Computed values

Calculations on silicon oxide phosphate (Si5O(PO4)6) [R-3] with GW (G0W0@r2SCAN) yield a calculated minimum direct band gap of 9.77 eV, a quasi-particle pole strength at the valence band top of 0.83 and a QP renormalization factor Z_CBM of 0.88. Calculations on ZnPdBr6 [C2/m] with hybrid DFT (HSE06) yield a calculated minimum direct band gap of 1.32 eV and a calculated E_gap with SO coupling of 1.18 eV. With DFT (r2SCAN), we obtain for RbSi2O4(OH) [Pna21] a calculated minimum direct band gap of 5.60 eV. Calculations on C13H18F3NO4 [P21] with hybrid DFT (HSE06) yield a calculated minimum direct band gap of 5.39 eV and a calculated E_gap with SO coupling of 5.37 eV. With hybrid DFT (HSE06), we obtain for Li3Tl3VCl8 [R-3m] a calculated minimum direct band gap of 1.74 eV and a calculated E_gap with SO coupling of 1.53 eV. Calculations on cubic yttrium hydride oxide [F-43m] with DFT (r2SCAN) yield a calculated minimum direct band gap of 4.62 eV. With DFT (r2SCAN), we obtain for KBeAlH6 [P312] a calculated minimum direct band gap of 3.01 eV. Calculations on Sr2AgSb [Fm-3m] with hybrid DFT (HSE06) yield a calculated minimum direct band gap of 0.39 eV, a calculated E_gap with SO coupling of 0.27 eV and a calculated direct gap Eg,dir with spin-orbit coupling included of 0.38 eV.